First-principles data

Q: What does r2SCAN ΔSCF on r2SCAN+rVV10 geometries give for a surface O atom (bonded to Ge, and to Zr of the adsorbate; 0.1 Å above the adsorbate-free surface's top heavy atom) beside the adsorbed product of the step O-H* + ZrCl4 → O-ZrCl3* + HCl on OH- and H-passivated Ge(100)-2×1 (one of each per dimer, OH lining one side of the row and H the other) (adsorbate coverage of 0.78 per nm²) (remark: its lab check passed, but had no case like this; the product may have lower forms)?
A: The binding energy Eb of the oxygen 1s level with respect to the vacuum level of the surface without adsorbates (calibrated to one measured line) is 535.16 eV.

Q: What does HSE06-D3(BJ)//r2SCAN+rVV10 give for the reaction SbH3(g) → SbH2* + H* (dissociative adsorption) at two neighbouring atoms of a step's edge (bare Si and bare Si) on otherwise H-covered Si(001)-2×1 with unrebonded SB steps (4.73 nm² cell) (remark: not checked against measurements; a structure isn't fully relaxed; its electronic state is in doubt)?
A: The adsorption energy before reaction (negative if bound) is -0.57 eV.

Task: estimate the r2SCAN with HSE06 band edges result for O on F's site in rutile MgF2 in P42/mnm (remark: a charge may not be stable; the carriers may be the host's own; a further charge may be stable; this method missed its lab check).
Answer: highest stable charge q 3 e

Q: What does DD-PBE0 on HSE06 geometries give for Os at the Ti position in rutile (titanium(IV) oxide) (charge 0, spin 1, about D2h symmetry, nucleus: Os with 6 O at 1.95 to 2.01 Å, part of the defect and with the most spin)?
A: The integrated spin magnetization in the atom's Voronoi volume is 1.371 electrons.

Q: What does DD-r2SCAN give for Sb on Ga's site in zinc-blende GaP in F-43m (net spin 1 μB at charge +1 and 0 μB at charge 0)?
A: The donor level (+1/0) above Ev is 1.43 eV and the donor level (+1/0) below Ec is 0.92 eV.

Q: What does hybrid DFT (HSE06) give for W on Mg's site in MgAl2O4 spinel in Fd-3m?
A: The 300 K emission peak width (FWHM) for capture of a VBM hole by the +1 charge state is 0.85 eV.

Task: estimate the RPBE ΔSCF on r2SCAN+rVV10 geometries result for a surface Ir atom (bonded to 9 Ir, and to Ta of the adsorbate; 0.1 Å above the adsorbate-free surface's top heavy atom) beside intact adsorbed Ta(NtBu)(NEt2)3 on bare Ir(111) slab (adsorbate coverage of 0.63 per nm²) (remark: its lab check passed, but had no case like this).
Answer: Ir 4f7/2 BE (vs. EF, one-point calibration to experiment) 60.44 eV and Ir 4f7/2 relative binding energy (substrate line set to zero) -0.36 eV

Task: estimate the r2SCAN+rVV10 result for α-Al2O3(1-102) (initially bare) at a coverage of 1.6 HBr/nm² (surface unit cell of 1.22 nm²).
Answer: E_VBM − E_vac for the upper half of the slab -7.32 eV and LUMO energy of the top half of the slab with respect to the vacuum level -2.42 eV

Q: What does r2SCAN ΔSCF give for a Ga atom (neighbours O at 1.81, 1.82 and 1.85 Å; H at 1.65 Å; nearest metal Zn at 3.07 Å; 1.65 Å from the defect) at an O vacancy holding one H (charge +1; as H on metal; the missing O was bonded to 1 In, 1 Ga and 1 Zn; nearest metals Ga at 1.7 Å, Zn at 1.8 Å, In at 2.3 Å, Zn at 3.4 Å and In at 3.5 Å) in In-Ga-Zn oxide (amorphous, 5:1:3 metal atomic ratio) (remark: not checked against measurements; a learned potential made the glass; without the cell's charged background, about 0.2 eV higher per unit of positive charge)?
A: The Ga 2p core-level shift (CLS) from the mean Ga binding energy in the pristine film is 0.25 eV.

Q: What does PBEsol ΔSCF on r2SCAN+rVV10 geometries give for a Br atom (bonded to Si of the surface) of reacted HBr (split into Br (on Si) and H (on C)) on clean 4H-SiC (11-20) (adsorbate coverage of 0.93 per nm²) (remark: its lab check passed, but had no case like this; other products may be lower)?
A: The binding energy Eb of the bromine 3d5/2 level with respect to the vacuum level of the surface without adsorbates (calibrated to one measured line) is 74.22 eV.

Q: What does harmonic transition-state theory on r2SCAN+rVV10//rev-vdW-DF2 give for the decomposition of surface-bound PtCl2(CO)2 to surface-bound PtCl(CO)2 and Cl on Si-terminated PtSi(011) (b < a < c) bearing an Pt precoverage of 17.7 per nm² (1.58 nm² surface supercell) (remark: the same calculation in rev-vdW-DF2 missed its lab check on clean surfaces' barriers; the surface itself rearranges; an adsorbed state may be short-lived; may be too fast, as any rise to the separated fragments isn't counted)?
A: The log10 of the rate constant of the forward reaction in s⁻¹ at 200 °C is 9.9, the log10 of the rate constant of the forward reaction in s⁻¹ at 300 °C is 10.3 and the log10 of the rate constant of the forward reaction in s⁻¹ at 400 °C is 10.6.

Q: What does rev-vdW-DF2 give for the reaction H2* → 2 H* on Al/Ni-terminated NiAl(110) precovered with 4.3 N(CH3)2 per nm² (0.94 nm² cell) (remark: not checked against measurements)?
A: The ΔE of reaction with adsorbates at infinite separation is -0.76 eV.